DFT results

formula; theory; remark; result
gas-phase reaction MoCpEt(CO)3 + H2 → MoCpH(CO)3 + C2H6; ωB97M-V//PBE0-D3(BJ); "not checked against measurements; oxidative addition wasn't searched"; "ΔH^‡ at 298 K for one step, referenced to isolated reactants 197.7 kJ mol⁻¹; ΔG‡ (298 K, 1 bar), one step, relative to separated reactants 228 kJ mol⁻¹; ΔG‡ (500 K, 1 bar), one step, relative to separated reactants 250 kJ mol⁻¹; ΔG‡ (700 K, 1 bar), one step, relative to separated reactants 273 kJ mol⁻¹"
the gas-phase reaction Hf(OMe)3(OEt) → Hf(OH)(OMe)3 + C2H4; ωB97M(2)//PBE0-D3(BJ); not checked against measurements; enthalpy of activation at 298 K (one step) 274.8 kJ mol⁻¹
gas-phase reaction Si(OMe)4 → SiH(OMe)3 + HCHO; ωB97M(2)//PBE0-D3(BJ); not checked against measurements; enthalpy of activation at 298 K (one step) 323.9 kJ mol⁻¹
gas-phase reaction SiMe4 + HF → SiMe3F + CH4; ωB97M(2)//PBE0-D3(BJ); "not checked against measurements; the barrier from the reactants' complex may be much higher"; ΔH^‡ at 298 K for one step, referenced to isolated reactants 149.5 kJ mol⁻¹